Computed values

Al$_{13}$Ge$_2$P$_{10}$Sb$_5$ (P1), close dopant pair
functional: DFT-HSE06
remark: doubtful: it includes the strain energy of another functional's geometry
interaction energy of the pair (negative for attraction): 0.211 eV

La3Zn8GaIn3 (P1), close pair
functional: DFT-HSE06
remark: doubtful: it includes the strain energy of another functional's geometry
interaction energy of the pair (negative for attraction): 0.048 eV

Ga$_8$As$_5$SeSb$_2$ (C2), distant dopant pair
functional: DFT-r2SCAN
remark: doubtful
interaction energy of the pair (negative for attraction): 0.067 eV

WSi7GeC7 (Cm), middle pair
functional: SevenNet-0 (machine-learned potential)
remark: doubtful: the cells may differ in a second way, such as a distortion that only some of them made, so their differences needn't come from the stated change
interaction energy of the pair (negative for attraction): -0.901 eV

Ta$_6$GeSe$_{11}$ (P31m), middle one of the dopant pairs
functional: r2SCAN+D3(BJ)-ATM+SOC
remark: doubtful: it includes the strain energy of another functional's geometry
interaction energy of the pair (negative for attraction): 0.199 eV

Ti$_8$PbO$_9$ (R3m), close dopant pair
functional: GFN1-xTB (tight binding)
remark: doubtful: it includes the strain energy of another functional's geometry
interaction energy of the pair (negative for attraction): 0.036 eV

Sc7TaPt2Pd4Zn2 (R3m), far pair
functional: DFT-HSE06
remark: doubtful: it includes the strain energy of another functional's geometry
interaction energy of the pair (negative for attraction): -0.451 eV

Mo$_6$S$_7$Br (P1), middle one of the dopant pairs
functional: DFT (LDA)
remark: doubtful: it includes the strain energy of another functional's geometry
interaction energy of the pair (negative for attraction): 0.973 eV

Y$_7$AuO$_{12}$ (P1), close dopant pair
functional: GAM
remark: doubtful: it includes the strain energy of another functional's geometry
interaction energy of the pair (negative for attraction): -1.269 eV

Ru2Zn11In (P1), close pair
functional: PET-OMAD-S (machine-learned potential)
interaction energy of the pair (negative for attraction): 0.012 eV

Sc$_4$In$_2$Al$_2$ON$_7$ (R3m), distant dopant pair
functional: vdW-DF-cx
remark: doubtful: it includes the strain energy of another functional's geometry
interaction energy of the pair (negative for attraction): 0.492 eV

Pd9PtAl4 (P1), far pair
functional: PET-OMat-S (machine-learned potential)
interaction energy of the pair (negative for attraction): 0.135 eV